tetragonal Cs$_3$Ag$_2$I in P4/mmm, #123 by DFT-LDA (remark: doubtful: it relaxed to a cell whose proportions differ from the given one's by over 8%) → B$_0$ 14 GPa
AgAl2AsSe2 in I-4m2 by PET-OMAD-S (machine-learned potential) → B$_0$ 63 GPa
rhombohedral BaMgCu$_2$ in R$\bar{3}$m, #166 by PET-OMat-S (machine-learned potential) → B$_0$ 37 GPa
rhombohedral Al$_2$Ni$_3$As in R$\bar{3}$m, #166 by GGA-PBEsol → B$_0$ 165 GPa
MgZrAuAg in F-43m by HSE06 hybrid DFT → B$_0$ 111 GPa
orthorhombic Ta$_5$Mo$_3$ in Pmm2, #25 by PET-OMat-S (machine-learned potential) → B$_0$ 211 GPa
tetragonal Ga$_3$BN$_2$P$_2$ in P$\bar{4}$m2, #115 by rev-vdW-DF2 → B$_0$ 135 GPa
orthorhombic Ba$_3$Br$_5$Cl in Amm2, #38 by GGA-PBEsol → B$_0$ 33 GPa